r2SCAN+D4 gives Al2 S1 Se2 (Imm2, orthorhombic) a volume of 23.9 Å³ per atom.

PBEsol predicts that P1 Pt1 Ru1 (F-43m, cubic) has a resistivity at 300 K of 4.8 μΩ cm.